Computed values

orthorhombic Nb6I13F(010) slab (space group C222_1, no. 20) by the study of adsorption in HSE06 (starting from r²SCAN+rVV10's structures) => HSE06 adsorption energy of CO -0.68 eV
monoclinic YSc2Ge6SbTe12(13-3) slab (space group C2/m, no. 12), slab: large by the study of adsorption in HSE06 (starting from r²SCAN+rVV10's structures) => HSE06 adsorption energy of CO -0.52 eV
BiCuCl4 (space group P4122), (110) surface, slab: large by the study of adsorption in HSE06 (starting from r²SCAN's structures) => HSE06 adsorption energy of CO -0.60 eV
tetragonal SnP(110) slab by the study of adsorption in HSE06 (starting from r²SCAN's structures) => HSE06 adsorption energy of CO -0.01 eV